junction between KNb0.25Sb0.75O3 and CaSnO3, strained to CaSnO3 (001) / a dielectric-dependent hybrid + spin-orbit coupling (remark: this method failed a lab check: barrier for electrons) / electron barrier from KNb0.25Sb0.75O3 into CaSnO3: 1.322 eV
cubic InP (110) covered by fcc Cu (110) / r2SCAN+rVV10 with HSE06 band edges (remark: this method failed a lab check: a barrier's change between two metals on one substrate) / electron Schottky barrier: 0.45 eV / hole Schottky barrier: 0.93 eV [observed: Cu on InP: Schottky barrier for electrons = 0.42 eV (300 K, n-type; average where reported values spread), Schottky barrier for holes = 0.85 eV ((110) face, 300 K, p-type, chemically etched surface, I-V)]
tetragonal Ga2Te5 (100) covered by hexagonal Ti2InN (0001) / r2SCAN+rVV10 with HSE06 band edges (remark: this method failed a lab check: a barrier's change between two metals on one substrate) / electron Schottky barrier: 0.75 eV / hole Schottky barrier: 0.75 eV
wurtz-stannite Cu2MgSiS4 (010)/rhombohedral RbTbSe2 (0001) interface / r2SCAN+rVV10 / work per unit area to separate the interface into two free surfaces: 0.19 J m⁻² / shortest interatomic distance across the interface: 3.38 Å / dipole-induced potential shift at the interface: 1.18 eV
tetragonal Ti3Ge (100)/monoclinic Pd7Se2 (10-1) interface / r2SCAN+rVV10 / work per unit area to separate the interface into two free surfaces: 4.14 J m⁻² / shortest interatomic distance across the interface: 2.37 Å / contact potential: -1.63 eV
Bi in contact with Ga2AsSb (001) / r2SCAN with HSE06 band edges (remark: this method failed a lab check: a barrier's change between two contacts on one III–V crystal; this method failed a lab check: a barrier's change between two nitrides or other such compounds on Si or Ge) / electron Schottky barrier: 0.02 eV / hole Schottky barrier: 0.40 eV
ZrSiTe/ML MoSe2 contact / r2SCAN+rVV10 with HSE06 band edges (remark: this method failed a lab check: a barrier's change between two contacts, against spectra) / electron Schottky barrier: 1.135 eV / hole Schottky barrier: 0.67 eV
orthorhombic Si2N2O (110)/tetragonal WSi2 (001) interface / r2SCAN+rVV10 (remark: an idealized interface; this method failed its lab check) / inverse interfacial capacitance density in the static limit: -0.3 m²/F / added EOT (electronic + ionic response): -0.1 Å
junction between In0.6875Al0.3125As0.5625P0.4375 and In0.625Al0.375As0.75P0.25, strained to InP (001) / HSE06 + spin-orbit coupling / electron barrier from In0.6875Al0.3125As0.5625P0.4375 into In0.625Al0.375As0.75P0.25: 0.005 eV / hole barrier from In0.6875Al0.3125As0.5625P0.4375 into In0.625Al0.375As0.75P0.25: -0.032 eV / calculated band gap of In0.6875Al0.3125As0.5625P0.4375: 1.395 eV / calculated band gap of In0.625Al0.375As0.75P0.25: 1.369 eV
LiYF4 (112)–Ag (111) interface / r2SCAN+rVV10 with HSE06 band edges / electron Schottky barrier: 4.13 eV
Pm-3m LaCd(110) on F-43m CuCl(110) / r2SCAN+rVV10 / shortest interatomic distance across the interface: 2.67 Å / dipole-induced potential shift at the interface: -0.83 eV
Rh2Sn in contact with ZnO (0001) / DFT (r2SCAN) / interface energy E_int: 1.27 J m⁻²
cubic BaZrO3 (110)/fcc Cu (110) interface / r2SCAN+rVV10 (remark: this method missed its lab check) / film electronic permittivity (out-of-plane): 4.51
P-4m2 InGaP2(112) [zincblende (110)] on I-42d CuGaSe2(110), fit 2 / r2SCAN+rVV10 (remark: not checked against measurements) / hole barrier from InGaP2 into CuGaSe2: -0.38 eV / electron barrier from CuGaSe2 into InGaP2: 0.43 eV
rhombohedral La4Ti3O12 (10-14)/orthorhombic BaTiO3 (100) interface / r2SCAN+rVV10 / work per unit area to separate the interface into two free surfaces: 1.67 J m⁻² / shortest interatomic distance across the interface: 1.84 Å / dipole-induced potential shift at the interface: -0.78 eV
Os in contact with Ga2AsP (001) / DFT (r2SCAN) / interface energy E_int: 2.00 J m⁻²
quartz-structured SiO2 (0001)–Pd (001) interface / r2SCAN+rVV10 with HSE06 band edges / electron Schottky barrier: 2.75 eV [observed: Pd on SiO2 (amorphous): Schottky barrier for electrons = 4.2 eV (film)]
I-42d CuAlS2(110) on C2/c SrSiO3(11-1) / r2SCAN+rVV10 / work per unit area to separate the interface into two free surfaces: 0.86 J m⁻² / shortest interatomic distance across the interface: 1.75 Å / dipole-induced potential shift at the interface: 0.59 eV
α-CdP2 (100)/cubic RbAu (110) interface / r2SCAN+rVV10 / work per unit area to separate the interface into two free surfaces: 0.72 J m⁻² / shortest interatomic distance across the interface: 2.37 Å / dipole-induced potential shift at the interface: 1.32 eV
largely disordered Be3Hf on amorphous ZrO2 with 7 O/nm² between them / DFT (r2SCAN) (remark: a learned potential made the glass; this method failed its lab check) / effective work function: 3.481 eV
rhombohedral NaInS2 (10-14) covered by cubic Co2MnGa (100) / r2SCAN+rVV10 with HSE06 band edges (remark: this method failed a lab check: a barrier's change between two metals on one substrate) / electron Schottky barrier: 0.35 eV / hole Schottky barrier: 2.45 eV
rhombohedral Fe2O3 (0001)/orthorhombic SrCaSn (001) heterojunction / r2SCAN+rVV10 with HSE06 band edges / hole barrier from Fe2O3 into SrCaSn: -2.33 eV / electron barrier from SrCaSn into Fe2O3: 0.49 eV
β-gallia-structured Ga2O3 (100)–Cu (111) interface / r2SCAN+rVV10 / equilibrium interfacial distance d0: 2.35 Å
junction between ZnSe and AlAs, strained to GaAs (110) / HSE06 + spin-orbit coupling (remark: this method failed a lab check: barrier for electrons) / electron barrier from ZnSe into AlAs: 0.173 eV
orthorhombic Ag3Sn (100)/CsCl-type PrHg (110) interface / r2SCAN+rVV10 / work per unit area to separate the interface into two free surfaces: 1.86 J m⁻² / shortest interatomic distance across the interface: 2.90 Å / contact potential: 1.14 eV
cubic HfO2 (111)/rhombohedral GeSb2Te4 (0001) interface / r2SCAN+rVV10 / work per unit area to separate the interface into two free surfaces: 0.41 J m⁻² / shortest interatomic distance across the interface: 2.89 Å / dipole-induced potential shift at the interface: 0.31 eV
YZn in contact with N-terminated diamond (110) / r2SCAN with HSE06 band edges (remark: this method failed its lab check) / electron Schottky barrier: 2.68 eV / hole Schottky barrier: 2.62 eV
Lu3Si5 on Si(111), with segregated Al / r2SCAN with HSE06 band edges (remark: this method failed its lab check) / electron Schottky barrier: 0.68 eV / hole Schottky barrier: 0.43 eV
Sc3Si5 on AlAs(001) / DFT (r2SCAN) / interface energy E_int: 0.36 J m⁻²
orthorhombic NbB (010)/trigonal Mg3Nb6O11 (01-12) interface / r2SCAN+rVV10 / shortest interatomic distance across the interface: 2.01 Å / dipole-induced potential shift at the interface: 1.32 eV
Nb6C5 in contact with BeTe (110) / r2SCAN with HSE06 band edges (remark: this method failed its lab check) / electron Schottky barrier: 1.69 eV / hole Schottky barrier: 0.72 eV
LaRh3 on AlAs(001) / DFT (r2SCAN) / interface energy E_int: -0.28 J m⁻²